rhombohedral germanium telluride, -0.8% (11-20) biaxial strain | CHGNet 0.3.0 (machine-learned potential) (remark: without LO-TO splitting) | top optical phonon 73 cm⁻¹ [experiment: unstrained GeTe (rhombohedral, R3m): highest zone-centre phonon = 140 cm⁻¹ (A1 mode, Raman)]